Simulation summary

1. rubidium scandium fluoride (RbSc3F10) [Pmma], holes: r2SCAN with spin–orbit coupling (remark: The holes are so heavy that they may hop rather than move in bands, which the calculation assumes) Seebeck coefficient at 900 K (doping 1e+18 per cm³) 803 μV/K, Seebeck coefficient at 900 K (doping 1e+19 per cm³) 604 μV/K, Seebeck coefficient at 900 K (doping 1e+20 per cm³) 406 μV/K, Seebeck coefficient at 900 K (doping 1e+21 per cm³) 201 μV/K
2. Ba2Ti7O16 [R-3], holes: HSE06 with spin–orbit coupling Seebeck coefficient at 900 K (doping 1e+18 per cm³) 837 μV/K, Seebeck coefficient at 900 K (doping 1e+19 per cm³) 639 μV/K, Seebeck coefficient at 900 K (doping 1e+20 per cm³) 440 μV/K, Seebeck coefficient at 900 K (doping 1e+21 per cm³) 242 μV/K